Simulation summary

r2SCAN-L run on α-strontium metatantalate, K_Sr center, 1 in 4 finished: net spin magnetization integrated over the cell = 1 Bohr magnetons, highest spin moment of any atom = 0.402 Bohr magnetons
HSE06 hybrid DFT run on Sr₂LaFe₃O₉ (strontium lanthanum iron oxide) in P3̄m1, trigonal, Mn_Fe center (site 1 of 2), 1 in 9 finished: net spin magnetization integrated over the cell = 38 Bohr magnetons, highest spin moment of any atom = 3.811 Bohr magnetons
EV93 run on SrV3O7 in Pmmn, Nb substituting for V (9-fold site), 1 in 12 finished: net spin magnetization integrated over the cell = 12 Bohr magnetons, highest spin moment of any atom = 1.052 Bohr magnetons
r2SCAN+D4 run on orthorhombic barium disilicide in Pnma, orthorhombic, Cl_Si center (site 1 of 3), 6.25% Cl finished: net spin magnetization integrated over the cell = 1 Bohr magnetons, highest spin moment of any atom = 0.127 Bohr magnetons
r2SCAN+rVV10 run on CsCdN₃O₆ in R3, rhombohedral, v_N⁰ center, 33-atom cell finished: net spin magnetization integrated over the cell = 1 Bohr magnetons, highest spin moment of any atom = 0.378 Bohr magnetons
r2SCAN meta-GGA run on V₂IrCoSi₂ (vanadium iridium cobalt silicide) in Pm, monoclinic, Va_V⁰ center (site 1 of 8), 48-atom cell finished: net spin magnetization integrated over the cell = 1 Bohr magnetons, highest spin moment of any atom = 0.604 Bohr magnetons
r2SCAN+rVV10 run on P₄N₃Cl₁₁ in R3, rhombohedral, O_N center, 1 in 6 finished: net spin magnetization integrated over the cell = 1 Bohr magnetons, highest spin moment of any atom = 0.215 Bohr magnetons
r2SCAN+rVV10 run on BeY3CrS7 in P63, neutral Cu interstitial, 24-atom cell (remark: not the ground state) finished: net spin magnetization integrated over the cell = 7 Bohr magnetons, highest spin moment of any atom = 3.058 Bohr magnetons
vdW-DF2 run on Ga₃Se₂S in P3m1, trigonal, P_S center (site 2 of 2), 1 in 6 (remark: doubtful) finished: net spin magnetization integrated over the cell = 0.250 Bohr magnetons, highest spin moment of any atom = 0.049 Bohr magnetons
TASK run on AgCrP2S6 in P2/c, Hg substituting for Ag, 1 in 4 (remark: not the ground state) finished: net spin magnetization integrated over the cell = 13 Bohr magnetons, highest spin moment of any atom = 3.432 Bohr magnetons
DD-RSH-CAM run on Mg₃Cd₂HgS₆ (magnesium cadmium mercury sulfide) in Cm, monoclinic, v_Mg⁰ center (site 2 of 3), 36-atom cell finished: net spin magnetization integrated over the cell = 2 Bohr magnetons, highest spin moment of any atom = 0.417 Bohr magnetons
rVV10 run on In₄TeSe₂S in Pm, monoclinic, Ge_In center (site 4 of 8), 1 in 16 (remark: doubtful: the moment doesn't fit the electron count, so bands are partly filled on this k-mesh) finished: net spin magnetization integrated over the cell = 0.628 Bohr magnetons, highest spin moment of any atom = 0.071 Bohr magnetons
DFT (PBEsol) run on Ti₄Pt₄Ge₃Si in R3m, rhombohedral, Cu_Pt center (site 4 of 4), 1 in 12 (remark: doubtful) finished: net spin magnetization integrated over the cell = 0.998 Bohr magnetons, highest spin moment of any atom = 0.133 Bohr magnetons
vdW-DF2 run on AgZn₃InS₅ (silver zinc indium sulfide) in P1, triclinic, Bi_S center (site 2 of 10), 1 in 20 finished: net spin magnetization integrated over the cell = 1 Bohr magnetons, highest spin moment of any atom = 0.287 Bohr magnetons
AM05 run on KNaZn₃O₄ (potassium sodium zinc oxide) in Cm, monoclinic, v_Zn⁰ center (site 3 of 3), 27-atom cell finished: net spin magnetization integrated over the cell = 1.928 Bohr magnetons, highest spin moment of any atom = 0.475 Bohr magnetons
r2SCAN meta-GGA run on copper titanate in P1̄, triclinic, F_O center (site 3 of 3), 1 in 18 (remark: doubtful) finished: net spin magnetization integrated over the cell = 0.360 Bohr magnetons, highest spin moment of any atom = 0.622 Bohr magnetons
optPBE-vdW run on VNICl₃, S_Cl center (site 3 of 3) in a sheet, 8.33% S finished: net spin magnetization integrated over the cell = 1 Bohr magnetons, highest spin moment of any atom = 0.336 Bohr magnetons
vdW-DF-cx run on CuTi₂O₅ (copper titanium oxide) in C2/c, monoclinic, v_Cu⁰ center, 32-atom cell finished: net spin magnetization integrated over the cell = 1 Bohr magnetons, highest spin moment of any atom = 0.619 Bohr magnetons
vdW-DF-cx run on silicon dioxide in P6₃22, hexagonal, Mg_Si center, 1 in 12 finished: net spin magnetization integrated over the cell = 2 Bohr magnetons, highest spin moment of any atom = 0.381 Bohr magnetons
r2SCAN meta-GGA run on Ga5N2As2Sb in R3m, Si substituting for As (site 1 of 2), 1 in 8 (remark: doubtful) finished: net spin magnetization integrated over the cell = 0.374 Bohr magnetons, highest spin moment of any atom = 0.029 Bohr magnetons
DFT (PBEsol) run on CdZnO₂ (cadmium zinc oxide) in Cm, monoclinic, v_Zn⁰ center (site 3 of 4), 32-atom cell (remark: doubtful: the moment doesn't fit the electron count, so bands are partly filled on this k-mesh) finished: net spin magnetization integrated over the cell = 1.728 Bohr magnetons, highest spin moment of any atom = 0.306 Bohr magnetons
AM05 run on RuAgF₆ (ruthenium silver fluoride) in R3̄, rhombohedral, v_Ru⁰ center, 32-atom cell (remark: doubtful: the moment doesn't fit the electron count, so bands are partly filled on this k-mesh) finished: net spin magnetization integrated over the cell = 7.822 Bohr magnetons, highest spin moment of any atom = 1.798 Bohr magnetons
r2SCAN meta-GGA run on ScY3O6 in R-3, Mn-for-Y substitution, doped with 8.33% manganese finished: net spin magnetization integrated over the cell = 4 Bohr magnetons, highest spin moment of any atom = 3.491 Bohr magnetons
WC run on Hf₂CN₄ in P3̄m1, trigonal, Bi_Hf center, 1 in 8 finished: net spin magnetization integrated over the cell = 0.958 Bohr magnetons, highest spin moment of any atom = 0.144 Bohr magnetons